Calculated properties

amorphous InGaZnO4 (cooled at 3 K/ps), O atom (of a hydroxyl; neighbours Ga at 2.03 Å (which has 5 O), In at 2.26 Å (6 O), Zn at 2.38 Å (5 O); H at 0.968 Å; 0.97 Å from the defect) at interstitial H (charge +1; as a hydroxyl; nearest metals Ga at 2.5 Å, Zn at 2.7 Å, Zn at 2.7 Å, In at 2.8 Å and Zn at 2.8 Å), 1 eV broadening, energy scale calibrated to ZnO's measured peak; r2SCAN with half a core hole (remark: not checked against measurements; a learned potential made the glass); X-ray absorption cross-section σ at O K-edge peak 1 of 4: 1.10 Mb; X-ray absorption cross-section σ at the 2nd of 4 O K-edge peaks: 1.10 Mb; O K-edge XAS peak height (absolute cross section, 3rd of 4 peaks): 1.07 Mb; cross section at the 4th of 4 maxima in the O K-edge XANES: 0.76 Mb
amorphous indium-zinc oxide (2:1 In:Zn), O atom (neighbours Zn at 2.04 Å (which has 5 O), In at 2.08 Å (5 O), In at 2.14 Å (6 O), Zn at 2.22 Å (5 O)), undefected host, quenched structure no. 1, broadening width 1 eV, energies corrected to reproduce the experimental peak in ZnO; LAK with a full core hole on r2SCAN geometries (remark: not checked against measurements; a learned potential made the glass); X-ray absorption cross-section σ at O K-edge peak 1 of 5: 0.67 Mb; X-ray absorption cross-section σ at the 2nd of 5 O K-edge peaks: 0.85 Mb; O K-edge XAS peak height (absolute cross section, 3rd of 5 peaks): 0.64 Mb; cross section at the 4th of 5 maxima in the O K-edge XANES: 0.57 Mb; cross section at the 5th of 5 maxima in the O K-edge XANES: 0.41 Mb
amorphous Ga-Zn oxide (Ga:Zn = 1:5), O atom (neighbours Zn at 1.93 Å (which has 3 O), Zn at 1.97 Å (4 O), Zn at 2.01 Å (4 O), Zn at 2.02 Å (4 O); 2.79 Å from the defect) at an O vacancy (charge 0; the missing O was bonded to 5 Zn; nearest metals Zn at 1.9 Å, Zn at 2.0 Å, Zn at 2.1 Å, Zn at 2.4 Å and Zn at 2.6 Å), 1 eV broadening, energy scale calibrated to ZnO's measured peak; r2SCAN with a full core hole (remark: not checked against measurements; a learned potential made the glass); X-ray absorption cross-section σ at O K-edge peak 1 of 3: 1.05 Mb; X-ray absorption cross-section σ at the 2nd of 3 O K-edge peaks: 0.97 Mb; O K-edge XAS peak height (absolute cross section, 3rd of 3 peaks): 0.48 Mb
amorphous indium-zinc oxide (1:5 In:Zn), O atom (neighbours Zn at 2.04 Å (which has 4 O), Zn at 2.06 Å (4 O), Zn at 2.07 Å (4 O), In at 2.36 Å (6 O), In at 2.52 Å (6 O)), undefected host, quenched structure no. 5, broadening width 1 eV, energies corrected to reproduce the experimental peak in ZnO; LAK with a full core hole on r2SCAN geometries (remark: not checked against measurements; a learned potential made the glass); X-ray absorption cross-section σ at O K-edge peak 1 of 2: 1.09 Mb; X-ray absorption cross-section σ at the 2nd of 2 O K-edge peaks: 1.08 Mb
amorphous phase of In-Ga-Zn-O with 2:3:1 cation stoichiometry, O atom (neighbours Ga at 1.90 Å (which has 3 O), Zn at 1.94 Å (4 O), In at 2.13 Å (5 O); 1.94 Å from the defect) at an O vacancy (charge 0; the missing O was bonded to 2 In, 1 Ga and 1 Zn; nearest metals Ga at 1.6 Å, In at 1.7 Å, Zn at 2.1 Å, In at 2.5 Å and In at 3.5 Å), broadening width 1 eV, energies corrected to reproduce the experimental peak in ZnO; r2SCAN with half a core hole (remark: not checked against measurements; a learned potential made the glass); X-ray absorption cross-section σ at O K-edge peak 1 of 4: 1.02 Mb; X-ray absorption cross-section σ at the 2nd of 4 O K-edge peaks: 1.00 Mb; O K-edge XAS peak height (absolute cross section, 3rd of 4 peaks): 0.63 Mb; cross section at the 4th of 4 maxima in the O K-edge XANES: 0.40 Mb
a-Ga2O3, O atom (neighbours Ga at 1.84 Å (which has 4 O), Ga at 1.88 Å (5 O), Ga at 1.95 Å (6 O)), undefected host, quenched structure no. 6, broadening width 1 eV, energies corrected to reproduce the experimental peak in ZnO; LAK with a full core hole on r2SCAN geometries (remark: not checked against measurements; a learned potential made the glass); X-ray absorption cross-section σ at O K-edge peak 1 of 3: 0.95 Mb; X-ray absorption cross-section σ at the 2nd of 3 O K-edge peaks: 0.96 Mb; O K-edge XAS peak height (absolute cross section, 3rd of 3 peaks): 0.97 Mb
amorphous indium-gallium oxide (1:2 In:Ga), O atom (neighbours Ga at 1.86 Å (which has 4 O), Ga at 1.89 Å (5 O), In at 2.10 Å (5 O); 2.72 Å from the defect) at an O vacancy (charge 0; the missing O was bonded to 2 Ga; nearest metals Ga at 1.6 Å, Ga at 1.7 Å, Ga at 2.6 Å, In at 3.3 Å and In at 3.5 Å), broadening width 1 eV, energies corrected to reproduce the experimental peak in ZnO; LAK with a full core hole on r2SCAN geometries (remark: not checked against measurements; a learned potential made the glass); X-ray absorption cross-section σ at O K-edge peak 1 of 3: 1.22 Mb; X-ray absorption cross-section σ at the 2nd of 3 O K-edge peaks: 0.63 Mb; O K-edge XAS peak height (absolute cross section, 3rd of 3 peaks): 0.44 Mb
amorphous indium-zinc oxide (1:2 In:Zn), O atom (neighbours Zn at 1.97 Å (which has 4 O), Zn at 2.03 Å (4 O), In at 2.11 Å (5 O), In at 2.31 Å (6 O); 2.23 Å from the defect) at an O vacancy (charge +2; the missing O was bonded to 2 In and 2 Zn; nearest metals Zn at 1.7 Å, In at 2.2 Å, In at 2.3 Å, Zn at 2.9 Å and Zn at 3.2 Å), broadening width 1 eV, energies corrected to reproduce the experimental peak in ZnO; r2SCAN with half a core hole (remark: not checked against measurements; a learned potential made the glass); X-ray absorption cross-section σ at O K-edge peak 1 of 2: 1.33 Mb; X-ray absorption cross-section σ at the 2nd of 2 O K-edge peaks: 0.84 Mb
amorphous indium-gallium oxide (1:5 In:Ga), O atom (neighbours Ga at 1.80 Å (which has 4 O), Ga at 1.90 Å (5 O), Ga at 2.10 Å (5 O)), undefected host, quenched structure no. 4, broadening width 1 eV, energies corrected to reproduce the experimental peak in ZnO; r2SCAN with half a core hole (remark: not checked against measurements; a learned potential made the glass); X-ray absorption cross-section σ at O K-edge peak 1 of 2: 0.85 Mb; X-ray absorption cross-section σ at the 2nd of 2 O K-edge peaks: 1.41 Mb
amorphous gallium-zinc oxide (1:2 Ga:Zn), O atom (neighbours Zn at 1.95 Å (which has 4 O), Zn at 1.95 Å (4 O), Zn at 1.99 Å (3 O), Zn at 2.06 Å (4 O); 2.98 Å from the defect) at an O vacancy (charge 0; the missing O was bonded to 1 Ga and 2 Zn; nearest metals Zn at 1.3 Å, Ga at 1.6 Å, Zn at 1.7 Å, Zn at 3.4 Å and Ga at 3.5 Å), broadening width 1 eV, energies corrected to reproduce the experimental peak in ZnO; r2SCAN with half a core hole (remark: not checked against measurements; a learned potential made the glass); X-ray absorption cross-section σ at O K-edge peak 1 of 4: 0.88 Mb; X-ray absorption cross-section σ at the 2nd of 4 O K-edge peaks: 0.87 Mb; O K-edge XAS peak height (absolute cross section, 3rd of 4 peaks): 0.77 Mb; cross section at the 4th of 4 maxima in the O K-edge XANES: 0.69 Mb
amorphous In-Ga-Zn oxide (In:Ga:Zn = 2:1:3), O atom (neighbours Ga at 1.83 Å (which has 4 O), Zn at 1.91 Å (4 O), In at 2.08 Å (5 O)), defect-free, quenched sample 3, 1 eV broadening, energy scale calibrated to ZnO's measured peak; LAK with a full core hole on r2SCAN geometries (remark: not checked against measurements; a learned potential made the glass); X-ray absorption cross-section σ at O K-edge peak 1 of 3: 1.14 Mb; X-ray absorption cross-section σ at the 2nd of 3 O K-edge peaks: 0.83 Mb; O K-edge XAS peak height (absolute cross section, 3rd of 3 peaks): 0.42 Mb
amorphous Ga-Zn oxide (Ga:Zn = 2:1), O atom (neighbours Ga at 1.90 Å (which has 4 O), Ga at 1.91 Å (4 O), Ga at 1.92 Å (4 O)), defect-free, quenched sample 7, 1 eV broadening, energy scale calibrated to ZnO's measured peak; r2SCAN with a full core hole (remark: not checked against measurements; a learned potential made the glass); σ_abs at the only O K-edge peak: 1.69 Mb
amorphous phase of In-Ga-Zn-O with 3:2:1 cation stoichiometry, O atom (neighbours Ga at 1.86 Å (which has 5 O), Ga at 1.90 Å (5 O), In at 2.27 Å (6 O)), undefected host, quenched structure no. 8, broadening width 1 eV, energies corrected to reproduce the experimental peak in ZnO; r2SCAN with half a core hole (remark: not checked against measurements; a learned potential made the glass); X-ray absorption cross-section σ at O K-edge peak 1 of 4: 0.80 Mb; X-ray absorption cross-section σ at the 2nd of 4 O K-edge peaks: 0.79 Mb; O K-edge XAS peak height (absolute cross section, 3rd of 4 peaks): 1.14 Mb; cross section at the 4th of 4 maxima in the O K-edge XANES: 0.57 Mb
amorphous gallium-zinc oxide (1:1 Ga:Zn), O atom (neighbours Ga at 1.83 Å (which has 4 O), Zn at 1.89 Å (4 O), Ga at 1.90 Å (5 O)), undefected host, quenched structure no. 4, broadening width 1 eV, energies corrected to reproduce the experimental peak in ZnO; r2SCAN with a full core hole (remark: not checked against measurements; a learned potential made the glass); X-ray absorption cross-section σ at O K-edge peak 1 of 5: 0.92 Mb; X-ray absorption cross-section σ at the 2nd of 5 O K-edge peaks: 0.85 Mb; O K-edge XAS peak height (absolute cross section, 3rd of 5 peaks): 1.02 Mb; cross section at the 4th of 5 maxima in the O K-edge XANES: 0.68 Mb; cross section at the 5th of 5 maxima in the O K-edge XANES: 0.45 Mb
amorphous indium-gallium oxide (2:1 In:Ga), O atom (neighbours In at 2.02 Å (which has 5 O), In at 2.05 Å (5 O), In at 2.19 Å (6 O); 2.14 Å from the defect) at an O vacancy (charge +2; the missing O was bonded to 4 In; nearest metals In at 2.3 Å, In at 2.3 Å, In at 2.5 Å, In at 2.7 Å and Ga at 3.8 Å), broadening width 1 eV, energies corrected to reproduce the experimental peak in ZnO; LAK with a full core hole on r2SCAN geometries (remark: not checked against measurements; a learned potential made the glass); X-ray absorption cross-section σ at O K-edge peak 1 of 3: 1.02 Mb; X-ray absorption cross-section σ at the 2nd of 3 O K-edge peaks: 0.59 Mb; O K-edge XAS peak height (absolute cross section, 3rd of 3 peaks): 0.52 Mb
amorphous In-Zn oxide (In:Zn = 1:3), O atom (neighbours Zn at 1.89 Å (which has 4 O), Zn at 1.93 Å (4 O), Zn at 2.09 Å (4 O), In at 2.11 Å (5 O)), defect-free, quenched sample 6, 1 eV broadening, energy scale calibrated to ZnO's measured peak; LAK with a full core hole on r2SCAN geometries (remark: not checked against measurements; a learned potential made the glass); X-ray absorption cross-section σ at O K-edge peak 1 of 4: 0.90 Mb; X-ray absorption cross-section σ at the 2nd of 4 O K-edge peaks: 0.75 Mb; O K-edge XAS peak height (absolute cross section, 3rd of 4 peaks): 0.80 Mb; cross section at the 4th of 4 maxima in the O K-edge XANES: 0.50 Mb
amorphous In-Ga-Zn oxide (In:Ga:Zn = 3:1:2), O atom (neighbours Ga at 1.88 Å (which has 4 O), In at 2.08 Å (5 O), Zn at 2.16 Å (4 O), In at 2.28 Å (6 O); 2.06 Å from the defect) at an O vacancy (charge +2; the missing O was bonded to 1 In, 1 Ga and 1 Zn; nearest metals Zn at 1.8 Å, Ga at 2.0 Å, In at 2.6 Å, In at 3.3 Å and In at 3.4 Å), 1 eV broadening, energy scale calibrated to ZnO's measured peak; r2SCAN with half a core hole (remark: not checked against measurements; a learned potential made the glass; the structure isn't a minimum in HSE06); X-ray absorption cross-section σ at O K-edge peak 1 of 4: 1.05 Mb; X-ray absorption cross-section σ at the 2nd of 4 O K-edge peaks: 0.83 Mb; O K-edge XAS peak height (absolute cross section, 3rd of 4 peaks): 0.95 Mb; cross section at the 4th of 4 maxima in the O K-edge XANES: 0.77 Mb
amorphous indium-zinc oxide (1:1 In:Zn), O atom (neighbours Zn at 2.04 Å (which has 4 O), Zn at 2.05 Å (4 O), Zn at 2.07 Å (4 O), In at 2.07 Å (4 O); 2.31 Å from the defect) at an O vacancy (charge +2; the missing O was bonded to 2 In and 2 Zn; nearest metals In at 2.1 Å, In at 2.2 Å, Zn at 2.4 Å, Zn at 2.7 Å and Zn at 3.3 Å), broadening width 1 eV, energies corrected to reproduce the experimental peak in ZnO; r2SCAN with half a core hole (remark: not checked against measurements; a learned potential made the glass); X-ray absorption cross-section σ at O K-edge peak 1 of 3: 1.15 Mb; X-ray absorption cross-section σ at the 2nd of 3 O K-edge peaks: 0.86 Mb; O K-edge XAS peak height (absolute cross section, 3rd of 3 peaks): 0.49 Mb
amorphous indium-gallium oxide (3:1 In:Ga), O atom (neighbours In at 2.10 Å (which has 5 O), In at 2.20 Å (5 O), In at 2.24 Å (5 O), In at 2.36 Å (6 O)), undefected host, quenched structure no. 7, broadening width 1 eV, energies corrected to reproduce the experimental peak in ZnO; r2SCAN with half a core hole (remark: not checked against measurements; a learned potential made the glass); X-ray absorption cross-section σ at O K-edge peak 1 of 2: 1.45 Mb; X-ray absorption cross-section σ at the 2nd of 2 O K-edge peaks: 0.81 Mb
amorphous phase of In-Ga-Zn-O with 5:1:6 cation stoichiometry, O atom (neighbours Ga at 1.82 Å (which has 4 O), Zn at 1.97 Å (4 O), Zn at 2.02 Å (5 O), Zn at 2.03 Å (5 O)), defect-free melt-quenched model 7, after rearrangement to a lower-energy configuration, 1 eV broadening, energies calibrated against the measured peak of ZnO; LAK with a full core hole on r2SCAN geometries (remark: not checked against measurements; a learned potential made the glass); σ_abs at the only O K-edge peak: 1.42 Mb
amorphous Ga-Zn oxide (Ga:Zn = 5:1), O atom (neighbours Ga at 1.85 Å (which has 5 O), Ga at 1.87 Å (4 O), Ga at 2.06 Å (5 O)), defect-free, quenched sample 4, 1 eV broadening, energy scale calibrated to ZnO's measured peak; LAK with a full core hole on r2SCAN geometries (remark: not checked against measurements; a learned potential made the glass); X-ray absorption cross-section σ at O K-edge peak 1 of 3: 1.13 Mb; X-ray absorption cross-section σ at the 2nd of 3 O K-edge peaks: 0.77 Mb; O K-edge XAS peak height (absolute cross section, 3rd of 3 peaks): 0.51 Mb
amorphous phase of In-Ga-Zn-O with 1:4:1 cation stoichiometry, O atom (neighbours Ga at 1.83 Å (which has 4 O), Ga at 1.86 Å (3 O), In at 2.21 Å (6 O); 2.3 Å from the defect) at an O vacancy (charge 0; the missing O was bonded to 3 Ga; nearest metals Ga at 1.6 Å, Ga at 1.7 Å, Ga at 2.4 Å, Ga at 2.8 Å and Ga at 3.2 Å), broadening width 1 eV, energies corrected to reproduce the experimental peak in ZnO; r2SCAN with half a core hole (remark: not checked against measurements; a learned potential made the glass); X-ray absorption cross-section σ at O K-edge peak 1 of 3: 1.10 Mb; X-ray absorption cross-section σ at the 2nd of 3 O K-edge peaks: 0.82 Mb; O K-edge XAS peak height (absolute cross section, 3rd of 3 peaks): 0.54 Mb
amorphous phase of In-Ga-Zn-O with 4:2:3 cation stoichiometry, O atom (of a hydroxyl; neighbours Zn at 1.97 Å (which has 4 O), In at 2.11 Å (5 O); H at 0.967 Å; 0.97 Å from the defect) at interstitial H (charge +1; as a hydroxyl; nearest metals Zn at 2.5 Å, In at 2.6 Å, Ga at 2.6 Å, In at 3.3 Å and Ga at 3.4 Å), broadening width 1 eV, energies corrected to reproduce the experimental peak in ZnO; r2SCAN with half a core hole (remark: not checked against measurements; a learned potential made the glass; includes a lasting rearrangement of the glass); X-ray absorption cross-section σ at O K-edge peak 1 of 2: 1.22 Mb; X-ray absorption cross-section σ at the 2nd of 2 O K-edge peaks: 0.78 Mb
amorphous phase of In-Ga-Zn-O with 4:1:1 cation stoichiometry, O atom (neighbours In at 2.12 Å (which has 6 O), In at 2.15 Å (4 O), In at 2.22 Å (6 O), In at 2.33 Å (5 O); 2.38 Å from the defect) at an O vacancy (charge 0; the missing O was bonded to 4 In; nearest metals In at 1.6 Å, In at 1.9 Å, In at 2.0 Å, In at 2.7 Å and In at 3.6 Å), broadening width 1 eV, energies corrected to reproduce the experimental peak in ZnO; r2SCAN with half a core hole (remark: not checked against measurements; a learned potential made the glass); X-ray absorption cross-section σ at O K-edge peak 1 of 2: 0.89 Mb; X-ray absorption cross-section σ at the 2nd of 2 O K-edge peaks: 1.31 Mb
amorphous In-Ga-Zn oxide (In:Ga:Zn = 1:3:2), O atom (neighbours Ga at 1.81 Å (which has 4 O), Ga at 1.82 Å (4 O)), defect-free, quenched sample 5, 1 eV broadening, energy scale calibrated to ZnO's measured peak; r2SCAN with a full core hole (remark: not checked against measurements; a learned potential made the glass); X-ray absorption cross-section σ at O K-edge peak 1 of 3: 0.97 Mb; X-ray absorption cross-section σ at the 2nd of 3 O K-edge peaks: 0.41 Mb; O K-edge XAS peak height (absolute cross section, 3rd of 3 peaks): 0.39 Mb
amorphous phase of In-Ga-Zn-O with 1:1:2 cation stoichiometry, O atom (neighbours Ga at 1.81 Å (which has 4 O), Zn at 1.95 Å (4 O), In at 2.05 Å (5 O)), undefected host, quenched structure no. 6, broadening width 1 eV, energies corrected to reproduce the experimental peak in ZnO; r2SCAN with half a core hole (remark: not checked against measurements; a learned potential made the glass); X-ray absorption cross-section σ at O K-edge peak 1 of 3: 0.61 Mb; X-ray absorption cross-section σ at the 2nd of 3 O K-edge peaks: 1.05 Mb; O K-edge XAS peak height (absolute cross section, 3rd of 3 peaks): 1.10 Mb
amorphous indium-zinc oxide (5:1 In:Zn), O atom (neighbours In at 2.11 Å (which has 6 O), Zn at 2.14 Å (5 O), In at 2.15 Å (5 O), In at 2.20 Å (6 O)), undefected host, quenched structure no. 4, broadening width 1 eV, energies corrected to reproduce the experimental peak in ZnO; LAK with a full core hole on r2SCAN geometries (remark: not checked against measurements; a learned potential made the glass); X-ray absorption cross-section σ at O K-edge peak 1 of 3: 1.03 Mb; X-ray absorption cross-section σ at the 2nd of 3 O K-edge peaks: 0.75 Mb; O K-edge XAS peak height (absolute cross section, 3rd of 3 peaks): 0.70 Mb
amorphous In-Ga-Zn oxide (In:Ga:Zn = 1:2:1), O atom (neighbours Ga at 1.83 Å (which has 5 O), Ga at 1.92 Å (5 O), In at 2.27 Å (6 O), In at 2.50 Å (6 O)), defect-free, quenched sample 7, 1 eV broadening, energy scale calibrated to ZnO's measured peak; r2SCAN with half a core hole (remark: not checked against measurements; a learned potential made the glass); X-ray absorption cross-section σ at O K-edge peak 1 of 4: 1.10 Mb; X-ray absorption cross-section σ at the 2nd of 4 O K-edge peaks: 0.77 Mb; O K-edge XAS peak height (absolute cross section, 3rd of 4 peaks): 0.93 Mb; cross section at the 4th of 4 maxima in the O K-edge XANES: 0.93 Mb
amorphous phase of In-Ga-Zn-O with 2:1:2 cation stoichiometry, O atom (neighbours Zn at 1.97 Å (which has 4 O), In at 2.04 Å (6 O), In at 2.09 Å (5 O)), undefected host, quenched structure no. 6, broadening width 1 eV, energies corrected to reproduce the experimental peak in ZnO; LAK with a full core hole on r2SCAN geometries (remark: not checked against measurements; a learned potential made the glass); X-ray absorption cross-section σ at O K-edge peak 1 of 3: 0.92 Mb; X-ray absorption cross-section σ at the 2nd of 3 O K-edge peaks: 0.74 Mb; O K-edge XAS peak height (absolute cross section, 3rd of 3 peaks): 0.44 Mb
amorphous phase of In-Ga-Zn-O with 2:1:1 cation stoichiometry, O atom (of a hydroxyl; neighbours Ga at 1.87 Å (which has 4 O), In at 2.17 Å (6 O); H at 0.983 Å; 0.98 Å from the defect) at interstitial H (charge +1; as a hydroxyl; nearest metals Ga at 2.3 Å, In at 2.6 Å, In at 2.8 Å, Ga at 3.1 Å and In at 3.2 Å), broadening width 1 eV, energies corrected to reproduce the experimental peak in ZnO; LAK with a full core hole on r2SCAN geometries (remark: not checked against measurements; a learned potential made the glass; includes a lasting rearrangement of the glass); X-ray absorption cross-section σ at O K-edge peak 1 of 2: 1.46 Mb; X-ray absorption cross-section σ at the 2nd of 2 O K-edge peaks: 1.03 Mb
amorphous phase of In-Ga-Zn-O with 1:3:6 cation stoichiometry, O atom (neighbours Zn at 1.92 Å (which has 4 O), Zn at 1.92 Å (4 O), Zn at 1.96 Å (4 O), In at 2.15 Å (6 O); 2.64 Å from the defect) at an O vacancy (charge +2; the missing O was bonded to 1 Ga and 2 Zn; nearest metals Zn at 2.3 Å, Zn at 2.4 Å, Ga at 2.5 Å, Zn at 2.9 Å and Ga at 3.0 Å), broadening width 1 eV, energies corrected to reproduce the experimental peak in ZnO; LAK with a full core hole on r2SCAN geometries (remark: not checked against measurements; a learned potential made the glass); X-ray absorption cross-section σ at O K-edge peak 1 of 3: 0.64 Mb; X-ray absorption cross-section σ at the 2nd of 3 O K-edge peaks: 1.04 Mb; O K-edge XAS peak height (absolute cross section, 3rd of 3 peaks): 0.84 Mb
a-In2O3, O atom (neighbours In at 2.08 Å (which has 5 O), In at 2.20 Å (6 O), In at 2.29 Å (5 O), In at 2.45 Å (6 O); 2.32 Å from the defect) at an O vacancy (charge +2; the missing O was bonded to 4 In; nearest metals In at 2.5 Å, In at 2.5 Å, In at 2.5 Å, In at 2.7 Å and In at 3.5 Å), broadening width 1 eV, energies corrected to reproduce the experimental peak in ZnO; r2SCAN with a full core hole (remark: not checked against measurements; a learned potential made the glass); X-ray absorption cross-section σ at O K-edge peak 1 of 3: 0.80 Mb; X-ray absorption cross-section σ at the 2nd of 3 O K-edge peaks: 0.76 Mb; O K-edge XAS peak height (absolute cross section, 3rd of 3 peaks): 0.36 Mb